Simulation summary

1. cubic AgCr₄NiTe₈ in No. 216: LDA density of states within about 0.4 eV of the Fermi energy 0.500 states/eV per atom, spin polarization near the Fermi level 32.17 %, largest on-site spin moment 2.724 Bohr magnetons
2. tetragonal RuPt₄ in No. 87: r2SCAN lattice parameter along the a axis 6.180 Å, unit-cell edge length c 3.903 Å, mass density 19.64 g/cm^3, mean NN distance 2.738 Å
3. monoclinic Cu₄AlGaS₆ in No. 8, +1.2% biaxial strain in the (001) plane: HSE06 V/N 19 A^3/atom
4. rhombohedral Se₄O₉ in No. 148, -2% biaxial strain in the (0001) plane: r2SCAN+D3(BJ) (remark: without LO-TO splitting) highest phonon wavenumber at q = 0 (without LO–TO splitting) 811 cm^-1
5. TiSnPtS6 in R3, +2.4% biaxial strain in the (0001) plane, other dimensions held: rVV10 (remark: doubtful: the cells may differ in a second way, such as a distortion that only some of them made, so their differences needn't come from the stated change) strain energy Es 10.91 meV atom⁻¹
6. rhombohedral Ga₂Al₂BP₅ in No. 160, +1.5% biaxial strain in the (10-10) plane, other dimensions held: r2SCAN (remark: without LO-TO splitting) highest phonon wavenumber at q = 0 (without LO–TO splitting) 689 cm^-1
7. monoclinic Pb₂Ti₃O₈ in No. 12, +1% biaxial strain in the (010) plane: HSE06 calculated band-gap energy 3.0 eV
8. tetragonal Ti₂W in No. 139: HSE06 density of states within about 0.2 eV of the Fermi energy 1.120 states/eV per atom, average electron speed at the Fermi level 3.346 10⁵ m/s
9. tetragonal Ag₂CuSbTe₄ in No. 121: r2SCAN density of states within about 0.2 eV of the Fermi energy 0.353 states/eV per atom
10. CuAl3 in P21/m: PBEsol electron-phonon coupling parameter 0.374, mean free path of electrons at room temperature 14.61 nm
11. tetragonal LaPd₄Ag₂ in No. 139: PBEsol (remark: without LO-TO splitting) highest phonon wavenumber at q = 0 (without LO–TO splitting) 238 cm^-1
12. Pb5Se4Te in R-3m: HSE06 ΔEf -0.6 eV/atom